{"formula": "HoNiSb", "sg": "F-43m", "xc": "self-consistent phonons (a learned potential corrected by r2SCAN, on DFT's structure as the potential relaxed it when warm)", "SCPH lattice vibrational free energy at 600 K (r2SCAN-corrected machine-learned force field) [meV/atom]": -176.2, "mean atomic volume at 600 K by SCPH with an r²SCAN-corrected machine-learned force field [Å³/atom]": 21.13, "degree of anharmonicity at 600 K (SCPH, machine-learned potential corrected to r2SCAN)": 0.24, "SCPH anharmonicity σ at T = 600 K excluding zero-point fluctuations (interatomic potential corrected to the r2SCAN level)": 0.24}